Simulation summary

- WO<sub>3</sub> in P4/nmm, No. 129: MACE-MPA-0 (machine-learned potential) bulk modulus 174 GPa [measured: WO3 (P21/c): bulk modulus 27 GPa]
- HgBrI in P-4m2: DFT-LDA (remark: doubtful: it relaxed to a cell whose proportions differ from the given one's by over 8%) shear modulus (Hill average) 4.62 GPa, Young's modulus (Hill average) 13.10 GPa, elastic constant C11 43.49 GPa, elastic constant C12 20.20 GPa, elastic constant C13 26.28 GPa, elastic constant C33 24.77 GPa
- ordered Hf<sub>0.25</sub>Ti<sub>0.75</sub>Si<sub>2</sub> in Amm2, No. 38, -2% biaxial strain parallel to (100): PET-OMat-S (machine-learned potential) energy relative to the unstrained cell 8.669 meV/atom, mean in-plane stress, positive in tension -4.775 GPa
- ε-Ag<sub>3</sub>Sn, under uniaxial strain of +2.25% in the [100] direction, other dimensions fixed: DFT (PBE) density of states within about 0.2 eV of the Fermi level 0.286 states/eV per atom, energy relative to the unstrained cell 3.024 meV/atom, uniaxial stress, positive in tension 2.257 GPa